First-principles data

- Cd2AuAg (Fm-3m), on the lattice of Mg2AuAg: DFT (LDA) minimum optical phonon frequency ω_min at the Γ point (imaginary modes negative) 104.3 cm-1